With r2SCAN+rVV10, we obtain for a rearranged form of bare monoclinic ZrO2(001), after adsorbing 0.9 HBr per nm² (1.07 nm² cell) a mean Bader charge (added Br bonded to 2 Zr) of -0.68 e and a mean Br-Zr bond length (added Br bonded to 2 Zr) of 2.810 Å.